Formula, Space group, Functional, Average distance between K and its 4 nearest neighbours [Å], Average distance between Ag and its 4 nearest neighbours [Å]
AgKNa2O6Ti2, C2, PBEsol, 2.780, 2.660